First-principles data

* ZnF2 (bulk) (space group P42/mnm), etch reaction ZnF2(s) + Hdmae(g) → ZnF(dmae)(g) + HF(g) (dmae = 2-dimethylaminoethoxide): HSE06-D3(BJ)//r2SCAN+rVV10 (remark: only r2SCAN+rVV10 has a lab check's verdict) overall energy of reaction per atom etched 2.28 eV
* InF3(01-12) facet, reaction In* + 3 F* + 3 CH3SH(g) → In vacancy + In(SCH3)3(g) + 3 HF(g) at a top In atom (originally bonded to 6 F), 1.17 nm² surface cell: rev-vdW-DF2//r2SCAN+rVV10 (remark: r2SCAN+rVV10 missed its lab check on which materials etch) overall energy of reaction per atom etched 3.26 eV
* MgF2(110), reaction Mg* + 2 F* + PEt3(g) → Mg vacancy + MgF2(PEt3)(g) at a top Mg atom (originally bonded to 5 F), 1.58 nm² cell: RPBE//r2SCAN+rVV10 (remark: not checked against measurements) overall energy of reaction per atom etched 3.44 eV
* SrF2 (bulk) (space group Fm-3m), etch reaction SrF2(s) + CF3COOH(g) → SrF(CF3COO)(g) + HF(g): rev-vdW-DF2//r2SCAN+rVV10 (remark: only r2SCAN+rVV10 has a lab check's verdict) overall energy of reaction per atom etched 3.68 eV
* fluorine-passivated α-Al2O3(0001) with 15.3 fluorine atoms per nm², reaction Al* + 3 F* + 3 CH3COOH(g) → Al vacancy + Al(CH3COO)3(g) + 3 HF(g) at a top Al atom (originally bonded to 3 O and 3 F), 1.37 nm² surface cell: RPBE//r2SCAN+rVV10 (remark: r2SCAN+rVV10 missed its lab check on which materials etch) overall energy of reaction per atom etched 2.62 eV
* CuCl2(001) facet, reaction Cu* + 2 Cl* + 2 NH3(g) → Cu vacancy + Cu(NH2)2(g) + 2 HCl(g) at a top Cu atom (originally bonded to 4 Cl), 1.67 nm² surface cell: HSE06-D3(BJ)//r2SCAN+rVV10 (remark: r2SCAN+rVV10 missed its lab check on which materials etch; a lower magnetic state may exist; its electronic state is in doubt) overall energy of reaction per atom etched 5.32 eV
* MgCl2(10-14) facet, reaction Mg* + 2 Cl* + 2 H2O(g) → Mg vacancy + Mg(OH)2(g) + 2 HCl(g) at a top Mg atom (originally bonded to 5 Cl), 1.56 nm² surface cell: HSE06-D3(BJ)//r2SCAN+rVV10 (remark: r2SCAN+rVV10 missed its lab check on which materials etch) overall energy of reaction per atom etched 5.33 eV
* AlF3 in the amorphous phase, reaction Al* + 3 F* + TMEDA(g) → Al vacancy + AlF3(TMEDA)(g) (TMEDA = tetramethylethylenediamine) at a top Al atom (originally bonded to 5 F), 1.39 nm² surface cell: RPBE//r2SCAN+rVV10 (remark: not checked against measurements; one site of one small amorphous model) overall energy of reaction per atom etched 1.11 eV
* LaF3(0001) facet, reaction La* + 3 F* + CF3COOH(g) → La vacancy + LaF2(CF3COO)(g) + HF(g) at a top La atom (originally bonded to 9 F), 1.33 nm² surface cell: rev-vdW-DF2//r2SCAN+rVV10 (remark: r2SCAN+rVV10 missed its lab check on which materials etch) overall energy of reaction per atom etched 5.12 eV
* m-ZrO2(-111) fluorinated to 18.0 F per nm², reaction Zr* + 4 F* + 2 THF(g) → Zr vacancy + ZrF4(THF)2(g) at a top Zr atom (originally bonded to 6 F; already out on the surface, 6.4 Å from its lattice site), 1.33 nm² supercell with the surface rebuilt: ωB97M-V//r2SCAN+rVV10 (remark: not checked against measurements; the last uptake includes an O atom's return to its site; the surface has many rebuilt forms, and lower ones may exist; the surface is metastable, as it has a lower form) overall energy of reaction per atom etched 0.56 eV
* LiF (bulk) (space group Fm-3m), etch reaction LiF(s) + 2 THF(g) → LiF(THF)2(g): HSE06-D3(BJ)//r2SCAN+rVV10 (remark: only r2SCAN+rVV10 has a lab check's verdict) overall energy of reaction per atom etched 1.49 eV
* HfOF2 in the amorphous phase, reaction Hf* + 4 F* + 4 Sn(acac)2(g) → Hf vacancy + Hf(acac)4(g) + 4 SnF(acac)(g) at a top Hf atom (originally bonded to 6 F), 1.39 nm² surface cell: rev-vdW-DF2//r2SCAN+rVV10 (remark: r2SCAN+rVV10 missed its lab check on which materials etch; one site of one small amorphous model) overall energy of reaction per atom etched 1.56 eV
* CrF3(01-12) at its fivefold site, reaction Cr* + 3 F* + SiCl4(g) → Cr vacancy + CrF2Cl(g) + SiFCl3(g) at a top Cr atom (originally bonded to 5 F), 1.27 nm² surface cell: RPBE//r2SCAN+rVV10 (remark: r2SCAN+rVV10 missed its lab check on which materials etch; includes a rearrangement of the surface) overall energy of reaction per atom etched 2.51 eV
* β-ZrF4(100) with one added ZrF4 unit, reaction Zr* + 4 F* + 2 CO(g) → ZrF4(CO)2(g) at the added Zr atom (originally bonded to 6 F), 1.54 nm² cell: RPBE//r2SCAN+rVV10 (remark: not checked against measurements) overall energy of reaction per atom etched -0.34 eV
* PdCl2 (bulk) (space group Pnnm), etch reaction PdCl2(s) + 2 N2H4(g) → PdCl2(N2H4)2(g): HSE06-D3(BJ)//r2SCAN+rVV10 (remark: only r2SCAN+rVV10 has a lab check's verdict) overall energy of reaction per atom etched -0.94 eV
* YF3(010), reaction Y* + 3 F* + CO(g) → Y vacancy + YF3(CO)(g) at a top Y atom (originally bonded to 8 F), 1.66 nm² cell: rev-vdW-DF2//r2SCAN+rVV10 (remark: not checked against measurements) overall energy of reaction per atom etched 5.08 eV
* fluorinated bixbyite Y2O3(111), with 3.1 F per nm², reaction Y* + 3 F* + CO(g) → Y vacancy + YF3(CO)(g) at a top Y atom (originally bonded to 3 O and 3 F), 1.94 nm² cell: r2SCAN+rVV10 (remark: not checked against measurements) overall energy of reaction per atom etched 8.20 eV
* bulk MgO (space group Fm-3m), etch reaction MgO(s) + 2 iPrOH(g) → Mg(OiPr)2(g) + H2O(g): HSE06-D3(BJ)//r2SCAN+rVV10 (remark: only r2SCAN+rVV10 has a lab check's verdict) overall energy of reaction per atom etched 3.43 eV
* CoCl2(10-14) slab with one more CoCl2 unit, reaction Co* + 2 Cl* + CH3OH(g) → CoCl(OCH3)(g) + HCl(g) at the added Co atom (originally bonded to 4 Cl), 1.49 nm² surface cell: rev-vdW-DF2//r2SCAN+rVV10 (remark: r2SCAN+rVV10 missed its lab check on which materials etch; its electronic state is in doubt) overall energy of reaction per atom etched 1.77 eV
* MnCl2(10-14) facet, reaction Mn* + 2 Cl* + 2 CH3CN(g) → Mn vacancy + MnCl2(CH3CN)2(g) at a top Mn atom (originally bonded to 5 Cl), 1.58 nm² surface cell: HSE06-D3(BJ)//r2SCAN+rVV10 (remark: not checked against measurements) overall energy of reaction per atom etched 1.50 eV
* NiCl2 (bulk) (space group R-3m), etch reaction NiCl2(s) + 2 CH3COOH(g) → Ni(CH3COO)2(g) + 2 HCl(g): r2SCAN+rVV10 (remark: a structure isn't fully relaxed; another spin state is close in energy) overall energy of reaction per atom etched 2.78 eV
* ScF3(100) at its fivefold site, reaction Sc* + 3 F* + 3 NH3(g) → Sc vacancy + Sc(NH2)3(g) + 3 HF(g) at a top Sc atom (originally bonded to 5 F), 1.62 nm² cell: r2SCAN+rVV10 (remark: this method missed its lab check on which materials etch; includes a rearrangement of the surface; the vacancy's form may be peculiar to r2SCAN+rVV10) overall energy of reaction per atom etched 9.59 eV
* SnF4(001) facet, reaction Sn* + 4 F* + 2 CH3OH(g) → Sn vacancy + SnF2(OCH3)2(g) + 2 HF(g) at a top Sn atom (originally bonded to 6 F), 1.65 nm² surface cell: ωB97M-V//r2SCAN+rVV10 (remark: r2SCAN+rVV10 missed its lab check on which materials etch) overall energy of reaction per atom etched 4.76 eV
* GaF3 (bulk) (space group R-3c), etch reaction GaF3(s) + 2 NMe3(g) → GaF3(NMe3)2(g): rev-vdW-DF2//r2SCAN+rVV10 (remark: only r2SCAN+rVV10 has a lab check's verdict) overall energy of reaction per atom etched -0.55 eV
* bulk ZrF4 (space group C2/c), etch reaction ZrF4(s) + DME(g) → ZrF4(DME)(g) (DME = 1,2-dimethoxyethane): r2SCAN+rVV10 overall energy of reaction per atom etched 1.16 eV
* bulk Cu2O (space group Pn-3m), etch reaction 1/2 Cu2O(s) + HCl(g) + 2 PMe3(g) → CuCl(PMe3)2(g) + 0.5 H2O(g): r2SCAN+rVV10 overall energy of reaction per atom etched -1.65 eV
* FeCl2(10-14) facet, reaction Fe* + 2 Cl* + NH3(g) → Fe vacancy + FeCl2(NH3)(g) at a top Fe atom (originally bonded to 5 Cl), 1.50 nm² surface cell: RPBE//r2SCAN+rVV10 (remark: not checked against measurements; includes a rearrangement of the surface; its electronic state is in doubt; the vacancy's form may be peculiar to r2SCAN+rVV10) overall energy of reaction per atom etched -0.73 eV
* Sc2O3 (bixbyite), (111) surface, no adsorbates, reaction Sc* + 3 CF3COOH(g) → Sc vacancy holding 3 H + Sc(CF3COO)3(g) at a top Sc atom (originally bonded to 5 O), 1.67 nm² surface cell: ωB97M-V//r2SCAN+rVV10 (remark: r2SCAN+rVV10 missed its lab check on which materials etch) overall energy of reaction per atom etched -0.50 eV
* surface-fluorinated rutile-type SnO2(110) with an areal F density of 9.3 nm⁻², reaction Sn* + 4 F* + SiBr4(g) → Sn vacancy + SnF3Br(g) + SiFBr3(g) at a top Sn atom (originally bonded to 5 O and 1 F), 1.29 nm² surface cell: RPBE//r2SCAN+rVV10 (remark: r2SCAN+rVV10 missed its lab check on which materials etch; sensitive to the slab's thickness) overall energy of reaction per atom etched 1.62 eV
* CuBr (bulk) (space group F-43m), etch reaction CuBr(s) + TMEDA(g) → CuBr(TMEDA)(g) (TMEDA = tetramethylethylenediamine): RPBE//r2SCAN+rVV10 (remark: only r2SCAN+rVV10 has a lab check's verdict) overall energy of reaction per atom etched -0.14 eV
* CuCl (bulk) (space group F-43m), etch reaction CuCl(s) + DME(g) → CuCl(DME)(g) (DME = 1,2-dimethoxyethane): rev-vdW-DF2//r2SCAN+rVV10 (remark: only r2SCAN+rVV10 has a lab check's verdict) overall energy of reaction per atom etched 0.77 eV
* LaCl3(10-10) facet, reaction La* + 3 Cl* + 2 Hdmae(g) → La vacancy + LaCl(dmae)2(g) + 2 HCl(g) (dmae = 2-dimethylaminoethoxide) at a top La atom (originally bonded to 8 Cl), 1.96 nm² surface cell: rev-vdW-DF2//r2SCAN+rVV10 (remark: r2SCAN+rVV10 missed its lab check on which materials etch) overall energy of reaction per atom etched 4.31 eV